Computed values

Formula; Space group; System; Theory; Remark; Theoretical band gap reduction [eV]; ΔE_VBM (E_VBM minus that of the perfect crystal) [eV]; E_CBM − E_CBM(perfect crystal) [eV]
GaAs; P63mc; (10-10) inversion domain boundary with the Holt structure, periodic images 31 Å apart; DFT-r2SCAN; not checked against measurements; 0.253; 0.169; -0.084
SiC; P63mc; single Shockley stacking fault (1SSF) (3,1) on the (0001) plane, 4H structure, Zhdanov numbers read going to the Si-terminated face, +3% strain perpendicular to the plane (tension positive), mechanical work at that constant stress taken into account, distance between periodic fault images 52 Å; TASK on r2SCAN geometries; "not checked against measurements; a shift away from the gap comes only from the repetition"; 0.130; -0.003; -0.134
CdS; P63mc; extrinsic stacking fault (ESF) on (0001), periodic images 51 Å apart; DFT-r2SCAN; not checked against measurements; 0.038; 0.013; -0.025
AlN; P63mc; (10-10) IDB*, periodic images 30 Å apart; TASK on r2SCAN geometries; not checked against measurements; 0.085; 0.075; -0.010
ZnSe; F-43m; (111) coherent twin boundary, rotation-type twin, normal tensile strain ε⊥ = 3%, enthalpy at the fixed stress of that strain, twin-to-twin separation 34 Å; TASK on r2SCAN geometries; "not checked against measurements; a shift away from the gap comes only from the repetition"; -0.004; 0.003; 0.006